Computed values

Task: estimate the HSE result for interstitial W in GaAlSb2 [P-4m2] (an ordered alloy).
Answer: nearest-neighbour distance dNN of W (neighbour: Ga), charge +2 2.67 Å and nearest-neighbour distance dNN of W (neighbour: Ga), charge +1 2.65 Å